Within r2SCAN on r2SCAN+rVV10 geometries, a (001)-oriented freestanding β-Ga₂O₃ (C2/m) film 6 cation layers thick (planes indexed in a 12.2 × 3.0 × 5.8 Å lattice, (2×1) surface mesh, loading of 5 H₂O/37 Å² on each face) (remark: the same calculation in r2SCAN+rVV10 missed its lab check) is found to have a specific surface energy (mean of both faces, relative to the crystal and free H2O at 0 K) of -1.05 J/m² and an average adsorption energy E_ads per H₂O molecule, referenced to the clean slab (negative if favourable) of -1.240 eV. Within r2SCAN+rVV10, a freestanding (001)-oriented antipolar Pbca HfO₂ thin film with a thickness of 6 cation layers (indices based on a 10.0 × 5.2 × 5.0 Å unit cell, bare surfaces) (remark: not checked against measurements) is found to have a specific surface energy (mean of both faces) of 2.21 J/m², a relative energy with the bulk monoclinic (P21/c) phase set to zero of 622.0 meV per cation, a parent bulk phase energy with the monoclinic (P21/c) bulk set to zero of 24.0 meV per cation and an absolute vacuum-level difference between the two surfaces of 0.00 eV. a freestanding (211)-oriented antipolar Pbca ZrO₂ thin film with a thickness of 5 cation layers (-1.5% biaxially strained bare slab, indexed to a 10.1 × 5.3 × 5.1 Å cell) was studied in r2SCAN on r2SCAN+rVV10 geometries (remark: not checked against measurements), where its specific surface energy (mean of both faces, relative to the equally strained crystal) equals 1.17 J/m², its relative energy (unstrained monoclinic P21/c bulk taken as zero) equals 386.6 meV per cation, its E_rel of the parent bulk at equal strain (ref. unstrained bulk m-phase, P21/c) equals 65.3 meV per cation and its absolute vacuum-level difference between the two surfaces equals 0.00 eV. The (110) surface of Ta (space group Im-3m) (unreconstructed) was studied in GGA-PBEsol (remark: not checked against measurements), where its specific surface energy equals 2.59 J/m². Measurements on Ta (Im-3m) find a mean surface energy of 2.5 J/m² (solid at melting point). Within one-shot HSE06 on r2SCAN+rVV10 orbitals and geometries, a free-standing (10-10) film of 6 cation layers cut from wurtzite (P63mc) AlN (2×1 cell, with 2 HCl taken up on each face per 31 Å² cell) (remark: not checked against measurements) is found to have a specific surface energy (mean of both faces, relative to the crystal and free HCl at 0 K) of -0.74 J/m², a formation energy from bulk wurtzite (P63mc) and free HCl molecules at 0 K of -118.6 meV per cation and an average adsorption energy E_ads per HCl molecule, referenced to the clean slab (negative if favourable) of -2.987 eV. an isolated slab of 6 cation layers cleaved from bulk rutile SnO₂ (P42/mnm) along the (100) plane (2×1 cell, with 1 × (O replaced by 2 F) on each face per 30 Å² cell) was studied in PBEsol on r2SCAN+rVV10 geometries (remark: not checked against measurements), where its specific surface energy (mean of both faces, relative to the crystal and free HF and H2O at 0 K) equals 0.63 J/m², its energy relative to the bulk rutile (P42/mnm) phase and free HF and H2O at 0 K equals 198.2 meV per cation, its total-energy change per oxygen atom of the bare film replaced by 2 F, with uptake of HF and release of H₂O (exothermic if negative) equals -1.215 eV and its absolute vacuum-level difference between the two surfaces equals 0.00 eV. Within optB88-vdW//rev-vdW-DF2, the (1 0 1) surface of orthorhombic dinickel silicide (space group Pnma) (outer planes as cut: Si/Si/Ni/Ni at depths of 0.0/0.8/1.1/1.4 Å, axes: 5.0 × 3.7 × 7.0 Å) (remark: not checked against measurements) is found to have a specific surface energy (at mid-range chemical potentials) of 1.98 J/m². Within r2SCAN on r2SCAN+rVV10 geometries, a free-standing (100) film of 5 cation layers cut from non-polar orthorhombic (Pbcn) Hf0.5Zr0.5O2 (indexed on a 4.9 × 5.7 × 5.2 Å cell, Hf and Zr in alternate planes, bare) (remark: not checked against measurements) is found to have a specific surface energy (mean of both faces) of 2.04 J/m², a relative energy with the bulk monoclinic (P21/c) phase set to zero of 860.9 meV per cation, a parent bulk phase energy with the monoclinic (P21/c) bulk set to zero of 107.4 meV per cation and an absolute vacuum-level difference between the two surfaces of 0.00 eV. Within r2SCAN on r2SCAN+rVV10 geometries, a free-standing brookite TiO₂(100) slab with 5 cation layers (indices based on a 9.2 × 5.4 × 5.1 Å unit cell, bare surfaces) (remark: not checked against measurements) is found to have a specific surface energy (mean of both faces) of 1.18 J/m² and an absolute vacuum-level difference between the two surfaces of 0.17 eV. The (0 0 1) surface of monoclinic Al1 Cu1 (space group C2/m) (outer planes as cut: Al/Al/Cu2/AlCu at depths of 0.0/0.2/1.5/2.8 Å, axes: 12.1 × 4.1 × 6.9 Å) was studied in r2SCAN+rVV10//rev-vdW-DF2 (remark: not checked against measurements), where its specific surface energy (at mid-range chemical potentials) equals 1.87 J/m². The (001) surface of Rh2Si (space group Pnma) (outer planes as cut: Rh/Rh/Si/Rh at depths of 0.0/0.8/1.5/1.7 Å, axes: 5.5 × 3.9 × 7.4 Å) was studied in rev-vdW-DF2 (remark: not checked against measurements), where its specific surface energy (at mid-range chemical potentials) equals 2.96 J/m², its specific surface energy (Si-poor limit) equals 2.78 J/m² and its specific surface energy (Si-rich limit) equals 3.14 J/m². Within r2SCAN+rVV10, an unsupported (11-20) slab of corundum-type α-Al₂O₃ (space group R-3c) containing 6 cation layers (indices based on a 4.8 × 4.8 × 13.0 Å unit cell, bare surfaces) (remark: not checked against measurements) is found to have a specific surface energy (mean of both faces) of 2.53 J/m², an energy relative to the bulk α (corundum, R-3c) phase of 468.3 meV per cation and an absolute vacuum-level difference between the two surfaces of 0.00 eV. The (10-12) surface of hexagonal tantalum disilicide (space group P6₄22) (outer planes as cut: TaSi/Ta/TaSi/Si at depths of 0.0/0.5/0.9/1.3 Å) was studied in optB88-vdW//rev-vdW-DF2 (remark: not checked against measurements), where its specific surface energy (at mid-range chemical potentials) equals 2.83 J/m². Within PBEsol on r2SCAN+rVV10 geometries, a freestanding GaN thin film with (10-10) orientation and 6 cation layers derived from the wurtzite structure (P63mc) (2×1 lateral supercell (A = 33 Å²), top and bottom surfaces each carrying 2 HF) (remark: not checked against measurements) is found to have a specific surface energy (mean of both faces, relative to the crystal and free HF at 0 K) of -0.70 J/m², a formation energy from bulk wurtzite (P63mc) and free HF molecules at 0 K of -120.6 meV per cation and an average adsorption energy E_ads per HF molecule, referenced to the clean slab (negative if favourable) of -2.550 eV. Within RPBE//rev-vdW-DF2, the (3 1 1) surface of cubic platinum dialuminide (space group Fm-3m) (outer planes as cut: Al/Al/Pt/Al at depths of 0.0/0.9/1.3/1.8 Å) (remark: not checked against measurements) is found to have a specific surface energy (at mid-range chemical potentials) of 1.32 J/m². The (1 1 3) surface of cubic titanium nitride (space group Fm-3m) (off-axis (111) (N termination), non-reconstructed, step termination of lowest PBEsol energy at midpoint μ, min. coordination 3 at N, nitrogen deficiency of 0.33 atoms/period after accounting for bulk and terraces) was studied in LDA on rescaled PBEsol geometries (remark: not checked against measurements), where its specific surface energy (chemical potentials midway between the pure elements' limits) equals 2.92 J/m².